Computed values

| Crystal | Case | Functional | Remark | Result |
|---|---|---|---|---|
| In-Ga-O in the amorphous phase (In:Ga at. ratio 3:1) | O atom (bonded to 4 In at 2.10 to 2.32 Å), defect-free, quenched sample 2 | HSE06 on r²SCAN geometries | such values missed their lab check; a learned potential made the glass | ¹⁷O NMR quadrupolar coupling parameter C_Q 4.02 MHz |
| amorphous InGaZnO4 of low density (4.75 g/cm³) | O atom (bonded to 3 Ga; 3.30 Å from the defect) at interstitial H (charge +1; as a hydroxyl; nearest metals Ga at 2.3 Å, Ga at 2.6 Å, In at 2.7 Å, Ga at 2.9 Å and Ga at 3.1 Å) | r²SCAN | such values missed their lab check; a learned potential made the glass; includes a lasting rearrangement of the glass | ¹⁷O NMR quadrupolar coupling parameter C_Q 5.73 MHz; asymmetry parameter η of the electric field gradient tensor 0.10 |
| Ga-Zn-O in the amorphous phase (Ga:Zn at. ratio 1:5) | O atom (bonded to 4 Zn; 3.24 Å from the defect) at interstitial H (charge -1; as H on metal; nearest metals Zn at 1.6 Å, Zn at 1.7 Å, Zn at 3.2 Å, Zn at 3.2 Å and Zn at 3.2 Å) | r²SCAN | such values missed their lab check; a learned potential made the glass; usually not the lowest form at this charge | ¹⁷O NMR quadrupolar coupling parameter C_Q -2.78 MHz; asymmetry parameter η of the electric field gradient tensor 0.64 |
| Ga$_2$O$_3$ in the amorphous state | O atom (bonded to 3 Ga; 1.99 Å from the defect) at interstitial H (charge +1; as a hydroxyl; nearest metals Ga at 2.5 Å, Ga at 2.7 Å, Ga at 2.8 Å, Ga at 2.8 Å and Ga at 2.8 Å) | HSE06 on r²SCAN geometries | such values missed their lab check; a learned potential made the glass | ¹⁷O NMR quadrupolar coupling parameter C_Q 4.49 MHz |
| amorphous In-Ga-Zn oxide (In:Ga:Zn = 2:1:1) | O atom (bonded to 3 In; 2.98 Å from the defect) at an O vacancy holding one H (charge +1; as H on metal; the missing O was bonded to 1 In, 1 Ga and 1 Zn; nearest metals Ga at 1.7 Å, Zn at 2.1 Å, In at 2.1 Å, In at 3.6 Å and In at 3.8 Å) | r²SCAN | such values missed their lab check; a learned potential made the glass | ¹⁷O NMR quadrupolar coupling parameter C_Q 5.22 MHz; asymmetry parameter η of the electric field gradient tensor 0.16 |
| amorphous In-Ga-Zn-O (In:Ga:Zn = 1:3:6) | O atom (bonded to 1 Ga and 2 Zn; to 1 In, 1 Ga and 2 Zn without the defect; 2.65 Å from the defect) at interstitial H (charge -1; as a hydroxyl; nearest metals Zn at 2.4 Å, Zn at 2.4 Å, Zn at 2.6 Å, Zn at 2.7 Å and In at 2.7 Å) | HSE06 on r²SCAN geometries | such values missed their lab check; a learned potential made the glass; it may ionize in a larger cell; metals trap two of the electrons, and in HSE06 such forms are almost never as stable as charge +1 | ¹⁷O NMR quadrupolar coupling parameter C_Q 3.27 MHz |
| amorphous In-Ga-Zn-O (In:Ga:Zn = 1:1:4) | O atom (bonded to 4 Zn; 3.05 Å from the defect) at an O vacancy (charge +2; the missing O was bonded to 4 Zn; nearest metals Zn at 2.0 Å, Zn at 2.1 Å, Zn at 2.2 Å, Zn at 2.8 Å and Zn at 3.3 Å) | LAK on r²SCAN geometries | such values missed their lab check; a learned potential made the glass | ¹⁷O NMR quadrupolar coupling parameter C_Q 2.59 MHz |
| amorphous In-Ga-Zn-O (In:Ga:Zn = 4:2:3) | O atom (bonded to 1 In, 1 Ga and 2 Zn; 3.84 Å from the defect) at interstitial H (charge +1; as a hydroxyl; nearest metals Zn at 2.5 Å, In at 2.6 Å, Ga at 2.6 Å, In at 3.3 Å and Ga at 3.4 Å) | r²SCAN | such values missed their lab check; a learned potential made the glass; includes a lasting rearrangement of the glass | ¹⁷O NMR quadrupolar coupling parameter C_Q 1.25 MHz; asymmetry parameter η of the electric field gradient tensor 0.65 |